formula  space group  system  theory  atomic volume [Å³/atom]
cubic RbTcF$_6$  Fm-3m  -  BEEF-vdW  27
orthorhombic MgZn$_2$S$_2$Te  Imm2  -  PET-OMAD-S (machine-learned potential)  23
monoclinic PdCl$_3$F  Cm  -  PET-MAD-S 1.6 (machine-learned potential)  20
orthorhombic ScAl$_2$N$_3$  Imm2  -  DFT (r2SCAN)  12
InAl4NAs4  R3m  -  vdW-DF3-opt1  21
tetragonal GeC  P4$_2$/mnm  -  DFT-PBEsol  12
monoclinic CsAgAu$_2$Se$_2$  C2/m  -  r²SCAN+D3(BJ)-ATM  31
orthorhombic NbRuIrCo  Pmmm  (001) biaxial strain, ε = -1.6%  MACE-MPA-0 (machine-learned potential)  14